crystal; case; method; remark; transition-state energy of a proton's move on adsorption (relative to the separated reactants) [eV]
rutile SnO2(110) terminated by 4.7 terminal and 4.7 bridging OH groups per nm²; reaction O-H* + MoF6 → O-MoF5* + HF, 1.29 nm² surface unit cell; optB88-vdW//r2SCAN+rVV10; "r2SCAN+rVV10 missed its lab check on barriers; a lower path may exist; a proton moves first, over the path's highest saddle; sensitive to the slab's thickness"; -0.25